La3Ni3SiP2 (space group Cmcm) by DFT (PBE) → mass density 6.38 g cm⁻³, ΔE vs. competing phases 13 meV atom⁻¹, E_coh 5.31 eV per atom, N(EF) 0.51 per eV per atom
tetragonal Zr2Ir2Sn (space group P4/mbm, no. 127) by DFT (r2SCAN) → mass density 11.98 g cm⁻³, E_coh 6.60 eV per atom, N(EF) 0.20 per eV per atom
La5Ni8Cu4 (space group I-4m2) by DFT (r2SCAN) → mass density 8.11 g cm⁻³, ΔE vs. competing phases 105 meV atom⁻¹, E_coh 4.40 eV per atom, N(EF) 0.37 per eV per atom
orthorhombic GeSe by r2SCAN+rVV10 → mass density 5.32 g cm⁻³, ΔE vs. competing phases 29 meV atom⁻¹, E_coh 3.59 eV per atom [experiment: density 5.529 g/cm³ (orthorhombic), cohesive energy 642 kJ/mol (heats of formation)]
tetragonal GdNi2Si2 (space group I4/mmm, no. 139) by DFT (r2SCAN) → mass density 7.33 g cm⁻³, ΔE vs. competing phases -55 meV atom⁻¹, E_coh 5.37 eV per atom, N(EF) 0.62 per eV per atom
rhombohedral Th2Ni17 (space group R-3m, no. 166) by DFT (r2SCAN) → mass density 10.19 g cm⁻³, ΔE vs. competing phases 22 meV atom⁻¹, E_coh 5.00 eV per atom, N(EF) 1.13 per eV per atom
trigonal Sr2LaFe3O9 (space group P-3c1, no. 165) by r2SCAN+U → mass density 5.95 g cm⁻³, ΔE vs. competing phases -2 meV atom⁻¹
AgSe2O5 (space group C2/c) by PBE+D3 → mass density 4.58 g cm⁻³, N(EF) 0.07 per eV per atom
MgInAlS4 (space group I-4) by DFT (PBE) → mass density 2.88 g cm⁻³, E_coh 3.78 eV per atom
rhombohedral CsTmO2 (space group R-3m, no. 166) by DFT (r2SCAN) → mass density 7.79 g cm⁻³, ΔE vs. competing phases -7 meV atom⁻¹
tetragonal ordered Mn2Sb0.5As0.5 (space group P4mm, no. 99) by DFT (r2SCAN) → mass density 6.64 g cm⁻³, ΔE vs. competing phases 24 meV atom⁻¹, E_coh 3.30 eV per atom, N(EF) 0.44 per eV per atom
tetragonal Li2Ni7Si3 (space group I4/mmm, no. 139) by DFT (LDA) → mass density 7.06 g cm⁻³, N(EF) 0.44 per eV per atom